Computed values

UPtGa₅ (P4/mmm); r2SCAN meta-GGA; density: 10.09 g/cm³; energy above competing phases: -24 meV/atom; cohesive energy: 4.16 eV/atom; states at Fermi level: 0.41 per eV per atom
CuAlTe2 (I-42d); an estimate of the branch point (r2SCAN+rVV10) (remark: by a rule for s and p bands); height of the branch point above the valence-band top: 0.64 eV